BEEF-vdW, on RPBE's structures run on (10-11) AlB2-type Zn₂Sc surface, slab: large finished: Cl adsorption energy (BEEF-vdW) = -2.17 eV, ΔE_OH* (BEEF-vdW) = -1.46 eV, ΔΔE_ads(Cl − OH) from DFT with BEEF-vdW = -0.71 eV